Simulation summary

crystal & theory & remark & result \\
\hline
film of hexagonal La (0001) on rhombohedral RbTbSe₂ (0001) & r²SCAN+rVV10 & this method failed a lab check: work of separation & ideal work of separation 0.19 J m⁻² \\
Pnma SrCaSn(100) on P2/c ZnWO4(010) & r²SCAN+rVV10 & - & ideal work of separation 1.07 J m⁻²; shortest interatomic distance across the interface 2.32 Å; interfacial dipole shift -1.95 eV \\
film of tetragonal Ta₃B₂ (111) on tetragonal MnO₂ (100) & r²SCAN+rVV10 & this method failed a lab check: work of separation & ideal work of separation 4.65 J m⁻² \\
film of rhombohedral Y₂C (0001) on cubic Na₂Te (111) & r²SCAN+rVV10 & this method failed a lab check: work of separation & ideal work of separation 0.34 J m⁻² \\
I4/mcm Ni2B(101) on P6422 TaSi2(10-10) & r²SCAN+rVV10 & - & ideal work of separation 4.91 J m⁻²; shortest interatomic distance across the interface 2.11 Å; interfacial contact potential 0.51 eV \\
film of tetragonal Zr₃Te (100) on tetragonal Ga₂AsP (100) [zincblende (110)] & r²SCAN+rVV10 & this method failed a lab check: work of separation & ideal work of separation 2.25 J m⁻² \\
Pa-3 PdSb2(100) on Pnnm FeSe2(010) & r²SCAN+rVV10 & this method failed a lab check: work of separation & ideal work of separation 0.97 J m⁻² \\
Fm-3m HfC(100) on F-43m BeTe(110) & r²SCAN+rVV10 & this method failed a lab check: work of separation & ideal work of separation 0.77 J m⁻² \\